Computed values

1. Al<sub>2</sub>B<sub>2</sub>AsP<sub>3</sub> (Pm, #6): AM05 direction-averaged hole mass m<sub>h</sub> (harmonic mean) 0.436 m_e, enthalpy of mixing ΔH<sub>mix</sub> from the Pmn21 end members AlBP<sub>2</sub> and AlBAs<sub>2</sub> -14.14 meV/atom
2. Al2WO6 (P-31m): LDA direction-averaged hole mass m<sub>h</sub> (harmonic mean) 0.824 m_e
3. ordered Ba<sub>0.8</sub>Ca<sub>0.2</sub>S (R-3m, #166): r²SCAN direction-averaged hole mass m<sub>h</sub> (harmonic mean) 0.762 m_e
4. Rb<sub>2</sub>AgZrOF<sub>5</sub> (I4mm, #107): GGA-PBEsol direction-averaged hole mass m<sub>h</sub> (harmonic mean) 1.632 m_e
5. SrAgPO<sub>4</sub> (Cmcm, #63): GGA-PBEsol direction-averaged hole mass m<sub>h</sub> (harmonic mean) 1.480 m_e, shear modulus (VRH average) 26.15 GPa, polycrystalline Young's modulus (Hill) 71.74 GPa, max. Γ phonon freq. (computed cell) 1024 cm⁻¹, Poisson's ratio (Voigt–Reuss–Hill average) 0.371, speed of sound (longitudinal, polycrystalline) 5.074 km s⁻¹
6. MgZn4S5 (I-4): GGA-PBEsol direction-averaged hole mass m<sub>h</sub> (harmonic mean) 0.411 m_e, shear modulus (VRH average) 29.81 GPa, polycrystalline Young's modulus (Hill) 78.84 GPa, elastic constant C<sub>11</sub> 106.3 GPa, elastic constant C<sub>12</sub> 53.35 GPa
7. SrB<sub>2</sub>C<sub>2</sub> (I4/mcm, #140): r²SCAN direction-averaged hole mass m<sub>h</sub> (harmonic mean) 0.517 m_e, shear modulus (VRH average) 98.40 GPa, polycrystalline Young's modulus (Hill) 237.5 GPa, elastic constant C<sub>11</sub> 380.6 GPa, elastic constant C<sub>12</sub> 192.9 GPa
8. double perovskite Ba<sub>2</sub>MgWO<sub>6</sub>: rSCAN (remark: doubtful) direction-averaged hole mass m<sub>h</sub> (harmonic mean) 1.627 m_e
9. Li<sub>2</sub>MgZnAs<sub>2</sub> (P-4m2, #115): r²SCAN direction-averaged hole mass m<sub>h</sub> (harmonic mean) 0.350 m_e
10. Hg<sub>4</sub>Mg<sub>2</sub>SeTe<sub>5</sub> (Cm, #8): HSE direction-averaged hole mass m<sub>h</sub> (harmonic mean) 0.149 m_e
11. ordered AlTe<sub>0.75</sub>S<sub>0.25</sub> (Cm, #8): rVV10 direction-averaged hole mass m<sub>h</sub> (harmonic mean) 0.412 m_e, shear modulus (VRH average) 14.28 GPa, polycrystalline Young's modulus (Hill) 36.21 GPa, max. Γ phonon freq. (computed cell) 430.0 cm⁻¹, enthalpy of mixing ΔH<sub>mix</sub> from the P-3m1 end members AlTe and AlS 40.46 meV/atom, Poisson's ratio (Voigt–Reuss–Hill average) 0.268
12. MgAgVO<sub>4</sub> (I-4, #82): r²SCAN direction-averaged hole mass m<sub>h</sub> (harmonic mean) 2.144 m_e